(010) TiGa$_2$F$_8$ surface (C2/m), 6.9 Å film
functional: HISS+SOC
ionization potential: 8.8 eV